DFT results

At the GGA-PBEsol level, Ni3Al (trinickel aluminide) in Fm-3m, #225 (at 6 GPa) shows a unit-cell edge length a of 5.544 Å, a D_calc of 7.915 g/cm³, a mean nearest-neighbour distance of 2.401 Å, a minimum first-shell distance around Al of 2.401 Å, a longest center-to-vertex distance in the Al coordination polyhedron of 2.401 Å and a volume change of -2.780 %. Experimentally, Ni3Al (Pm-3m) at ambient pressure has a density of 7.5 g/cm³.
At the r²SCAN level, Ta3VO10 in Amm2, #38 (-1.6% biaxial strain in the (001) plane) shows a longest center-to-vertex distance in the Ta coordination polyhedron of 2.001 Å and an ε⊥ (normal to the (001) plane) of 1.085 %.